Within r2SCAN+U, Li2USnCl8 [No. 2] is found to have a hole eff. mass (2° from c) of 0.76 m₀, a hole effective mass mh* at 4° from the b* axis of 10 m₀ and a m* of holes at 4° from the a-axis of 36 m₀.
Within DFT (r2SCAN), CaMg2CrN4 [Pmn21] is found to have an effective mass of holes in the b direction of 2.7 m₀, an a-axis hole effective mass of 2.8 m₀ and a mh* (∥ c) of 4.1 m₀.
Within DFT (r2SCAN), BaSrGeO4 [P212121] is found to have an effective mass of holes in the b direction of 3.1 m₀, an a-axis hole effective mass of 6.7 m₀ and a mh* (∥ c) of 24 m₀.
Rb3Na2PbF9 [No. 164] was studied in DFT (r2SCAN), where its mh (∥ ab) equals 5.5 m₀.